First-principles data

We ran DFT-PBEsol on a cubic SnC(0 0 1) slab in Fm-3m (11.9 Å film) (remark: doubtful) and found that its density of states N(E) averaged over approximately E$_{F}$ ± 0.2 eV is 0.373 states/eV per atom.
We ran PBEsol+D3 on tetragonal In$_{2}$AsBi in P4mm and found that its density of states N(E) averaged over approximately E$_{F}$ ± 0.2 eV is 0.267 states/eV per atom and its mean Fermi speed is 5.432 10⁵ m/s.
When a hcp Hf(11-20) slab in P6$_{3}$/mmc (9.6 Å film) is calculated with DFT-PBE (remark: doubtful), the density of states N(E) averaged over approximately E$_{F}$ ± 0.2 eV is 0.770 states/eV per atom.
We ran WC on B2 PdCu in Pm-3m (remark: doubtful) and found that its density of states N(E) averaged over approximately E$_{F}$ ± 0.2 eV is 0.713 states/eV per atom.
We ran DFT-r2SCAN on tetragonal LaPd$_{2}$Sb$_{2}$ in P4/nmm and found that its density of states N(E) averaged over approximately E$_{F}$ ± 0.2 eV is 0.326 states/eV per atom.
When a rhombohedral Si$_{2}$CGe(11-20) slab in R3m (7.0 Å film) is calculated with DFT-PBE, the density of states N(E) averaged over approximately E$_{F}$ ± 0.2 eV is 0.210 states/eV per atom.
When a tetragonal GaSnTe$_{2}$(1 1 0) slab in P4/mmm (6.1 Å film) is calculated with DFT-r2SCAN, the density of states N(E) averaged over approximately E$_{F}$ ± 0.2 eV is 0.466 states/eV per atom.
We ran DFT (LDA) on a film with its surfaces parallel to the (110) planes of MnGa (about 9 Å thick ({100} on the underlying cubic axes), with Sn for the outermost Ga) and found that its density of states N(E) averaged over approximately E$_{F}$ ± 0.2 eV is 0.618 states/eV per atom, its spin polarization ratio near the Fermi energy is -23.71 % and its largest local spin magnetic moment μ$_{spin}$ is 2.402 μB.
We ran DFT-PBEsol on monoclinic Mn$_{2}$Fe$_{2}$Co in C2/m and found that its density of states N(E) averaged over approximately E$_{F}$ ± 0.2 eV is 1.368 states/eV per atom, its spin polarization ratio near the Fermi energy is 15.22 % and its largest local spin magnetic moment μ$_{spin}$ is 2.189 μB.
We ran revPBE on a rhombohedral MoIr(10-10) slab in R-3m (4.7 Å film) and found that its density of states N(E) averaged over approximately E$_{F}$ ± 0.2 eV is 0.901 states/eV per atom.
When a tetragonal YCuAs$_{2}$(1 0 0) slab in P4/nmm (5.8 Å film) is calculated with DFT-PBE (remark: doubtful), the density of states N(E) averaged over approximately E$_{F}$ ± 0.2 eV is 0.440 states/eV per atom.
When CuCrSe2 in R3m is calculated with DFT (LDA), the density of states N(E) averaged over approximately E$_{F}$ ± 0.2 eV is 0.294 states/eV per atom, the mean Fermi speed is 2.047 10⁵ m/s and the largest local spin magnetic moment μ$_{spin}$ is 2.774 μB.